{"formula": "wurtzite-derived Zn2PN3", "case": "+2% (001) biaxial strain, out-of-plane dimension fixed", "xc": "PET-OMAD-S (machine-learned potential)", "energy relative to the unstrained cell [meV/atom]": 11.02, "mean in-plane stress, positive in tension [GPa]": 8.094}
{"formula": "CsKI2O6", "sg": "Pm, no. 6", "xc": "DFT (LDA)", "remark": "doubtful: it includes the strain energy of another functional's geometry", "formation energy [eV/atom]": -1.30}